Computed values

Calculations on YIrP (P63/mmc) with r2SCAN meta-GGA yield a mean Bader basin volume (Y) of 14.5 Å³, a mean Bader basin volume (Ir) of 24.0 Å³ and a mean Bader basin volume (P) of 18.1 Å³. With r2SCAN meta-GGA, we obtain for IrFe₁₄Mn (Cmmm, #65) a mean Bader charge (Mn) of 0.38 e, a mean Bader charge (Fe) of 0.07 e and a mean Bader charge (Ir) of -1.33 e. With r2SCAN meta-GGA, we obtain for Ga₄PdRu₂ (I4/mmm, #139) a volume of 15 Å³/atom. Calculations on GaAu₂Mg₃ (Immm, #71) with r2SCAN meta-GGA yield an energy of formation of -0.4 eV/atom. Calculations on Ca₂SbSe (C2/m, #12) with r2SCAN+rVV10 yield a quadrupole coupling size (Sb) of 408 MHz, a highest NQR line (Sb) of 115 MHz, a field gradient Vzz (Se) of -2.12 ×10²¹ V/m² and a field gradient's asymmetry (Se) of 0.27. Calculations on Pt₃Mg₂Sc (P4/mmm, #123) with r2SCAN meta-GGA yield an electrons per atom (filled shells, Sc 3d) of 1.9, a band centre from the Fermi level (filled shells, Sc 3d) of -3.18 eV, an electrons per atom (filled shells, Pt 5d) of 9.3 and a band centre from the Fermi level (filled shells, Pt 5d) of -3.56 eV. With r2SCAN+U, we obtain for AgCuF3 (C2/c) a volume of 12 Å³/atom. With r2SCAN shifted to the HSE06 gap, we obtain for ZrCrAgS₄ (P2, #3) a refractive index at long wavelengths of 2.93, an electronic permittivity of 8.56, a refractive index at 589 nm of 3.56, a birefringence at long wavelengths of 0.233, a birefringence at 589 nm of 0.484 and an onset of direct absorption at 1 per μm of 2.02 eV. Calculations on MgCe₂Si₂ (P4/mbm, #127) with r2SCAN meta-GGA yield a magnetisation of 0.095 T and a spin polarisation at Fermi level of 16 %. Calculations on Zn₃AgBa₄ (Pmm2, #25) with r2SCAN meta-GGA yield a permittivity at 633 nm (ε1) of -8.6 and a permittivity at 633 nm (ε2) of 13. Calculations on Cu3Mn3Se8 (R-3m) with HSE06 hybrid DFT yield a calculated band gap of 0.0 eV. Calculations on Cs2NbAtBr5 (Fmm2) with r2SCAN+rVV10 yield a density of 4.91 g/cm³ and a formation energy with spin-orbit coupling of -1.447 eV/atom.